When Na2CrO4 (P-3m1) is calculated with DFT (r2SCAN), the calculated least direct gap is 3.16 eV.

We ran r²SCAN+rVV10 on Eu2SiSe4 (P21) and found that its calculated band gap is 0.31 eV.

When RaRu2O6 (P-31m) is calculated with DFT (r2SCAN), the net moment is 0.00 μB/atom.

When KHfS2 (R-3m) (spin-unpolarized) is calculated with DFT (r2SCAN), the volume is 22.0 Å³/atom.

We ran DFT (r2SCAN) on KNaHfO3 (C2/c) and found that its volume is 15.9 Å³/atom.

When K6TiTe4 (Pmn21) is calculated with DFT (r2SCAN) (remark: the magnetic order is undecided), the net moment is 0.18 μB/atom.

When Co3Be2Ge (P-3m1) is calculated with DFT (r2SCAN), the volume is 9.6 Å³/atom.

When Pr2Fe3Co6Si9 (Cmmm) is calculated with DFT (r2SCAN) (remark: 4f levels left out), the calculated band gap is 0.00 eV.